Simulation summary

Ba2ZrTiO6 (space group Fm-3m) / r²SCAN+rVV10 / E_b (hydrogenic acceptor) 5.27 meV / acceptor Bohr radius 15.0 Å / static relative permittivity ε_r screening a point charge 94.3
NaAgH2 (space group I-42d) / r²SCAN / E_b (hydrogenic acceptor) 185.07 meV / acceptor Bohr radius 4.7 Å / donor level depth E_C − E_D (hydrogenic model) 92.66 meV / hydrogenic donor radius 9.1 Å / static relative permittivity ε_r screening a point charge 8.5
Cs3KH4 (space group I-43m) / r²SCAN+rVV10 / E_b (hydrogenic acceptor) 134.31 meV / acceptor Bohr radius 4.7 Å / donor level depth E_C − E_D (hydrogenic model) 175.22 meV / hydrogenic donor radius 3.7 Å / static relative permittivity ε_r screening a point charge 12.0
gallium oxide hydroxide (space group P21/c) / r²SCAN / E_b (hydrogenic acceptor) 134.21 meV / acceptor Bohr radius 2.5 Å / donor level depth E_C − E_D (hydrogenic model) 10.97 meV / hydrogenic donor radius 29.5 Å / static relative permittivity ε_r screening a point charge 22.7